First-principles data

compound, space group, case, functional, remark, formation energy from the elements [eV/atom], observed
TaLa2NaS3O3, Pc, -, AM05, doubtful: it includes the strain energy of another functional's geometry, -2.36, -
MgHgCd2S4, R3m, -, PBEsol, -, -0.72, -
Al3In3P5Sb, Cm, -, PET-OMat-S (machine-learned potential), -, -0.33, -
Pt4La4IBr3, Cm, -, rVV10, -, -1.60, -
Al4In4NAs7, R3m, -, N12, -, -0.16, -
MgCdAl4O8, F-43m, -, PBEsol, -, -2.76, -
Sr2N2F, C2/c, -, PET-MAD-S 1.6 (machine-learned potential), -, -1.70, -
Ga4AlNAs4, R3m, -, r2SCAN, -, -0.36, -
Ni3Ti2ZrSi3, P3m1, -, PBEsol, -, -0.83, -
ScMgSe2, P4/mmm, -, LDA, -, -1.45, -
Ti2GaAl3, Cmmm, -, MS-B86bl, doubtful: it includes the strain energy of another functional's geometry, -0.45, -
Ca2N2S, C2/c, -, LDA, doubtful: it includes the strain energy of another functional's geometry, -1.40, -
gamma-MgH2, Pbcn, started as Pca21, PET-OMAD-S (machine-learned potential), -, -0.21, "MgH2 (rutile, P42/mnm): formation enthalpy = -75.3 kJ/mol"
Na3Fr2I5, C2/m, -, r2SCAN, -, -1.67, -
HgPb2S3, C2/m, -, SevenNet-l3i5 (machine-learned potential), -, -0.36, -
Al2GaSbP2, Cm, -, PET-MAD-S 1.6 (machine-learned potential), -, -0.47, -